DFT results

When InAlNSb in Pm (-0.8% biaxial strain parallel to (001)) is calculated with PBE+D3(BJ), the N(E) within ~0.2 eV of E_F is 0.309 states/eV per atom, the strain energy is 1.014 meV/atom and the average in-plane stress (σ_xx + σ_yy)/2 (tensile > 0) is -0.506 GPa. When Nb3HfO8 in Imm2 is calculated with PBEsol (remark: doubtful: the cell isn't fully relaxed), the N(E) within ~0.4 eV of E_F is 0.274 states/eV per atom and the energy relative to the Cmmm ordering is -45.87 meV/atom. We ran PBEsol on AlGaS3 in C2/m (remark: doubtful) and found that its directional harmonic mean hole mass ⟨1/m_h*⟩⁻¹ is 0.845 mₑ. We ran PBEsol on InBN2 in P-4m2 and found that its directional harmonic mean hole mass ⟨1/m_h*⟩⁻¹ is 0.302 mₑ. We ran PBE+D3(BJ) on Tl2Ga2SSe3 in P3m1 (under an applied pressure of 0.5 GPa) and found that its a-axis length is 3.899 angstrom, its c lattice constant is 15.90 angstrom, its ρ is 6.484 g/cm3, its average distance from each atom to its closest neighbor is 2.567 angstrom, its shortest Ga–neighbor distance in the first coordination shell is 2.514 angstrom and its largest Ga–ligand distance in the first coordination shell is 2.626 angstrom. We ran vdW-DF-cx on Sn4S3Te5 in Pm and found that its theoretical electronic band gap is 0.00 eV. We ran r2SCAN on RbO in P63/mmc and found that its relative energy E_rel (reference: P-62m structure) is 33.90 meV/atom. We ran r2SCAN on Hf2ZrTiO8 in P-4m2 and found that its theoretical electronic band gap is 2.71 eV. When Al2Ga4P3As3 in P1 is calculated with PBEsol+D3(BJ), the theoretical E_g (direct) is 1.365 eV. Measurements on Ta2O5 (phase not stated) find a band gap of 4.0 eV (n-type). When Ta2O5 in Pmmn is calculated with HSE06@PBE, the theoretical electronic band gap is 4.04 eV. We ran LDA on NbTi2ReS8 in P3m1 (at the lattice parameters of NbW2ReS8) (remark: doubtful) and found that its highest spin moment of any atom is 0.001 μB. We ran r2SCAN on InGaSeTe in Ima2 and found that its directional harmonic mean hole mass ⟨1/m_h*⟩⁻¹ is 0.317 mₑ. We ran PET-OMAD-S (machine-learned potential) on Zr3Si3N8 in R3 and found that its bulk modulus K is 157 GPa. When ZnSiO3 (phase not stated) is measured, the formation enthalpy is -294.6 kcal/mol (298 K). When ZnSiO3 (zinc metasilicate) in R32 is calculated with PBE, the E_form is -1.99 eV atom⁻¹. When Fe3CoNi8 in P2/m is calculated with MACE-MPA-0 (machine-learned potential), the E_form is -0.08 eV atom⁻¹. When Au2CuSn3 in P63/mcm is calculated with PBEsol, the lowest zone-center optical phonon frequency (negative if imaginary) is 39.68 1/cm.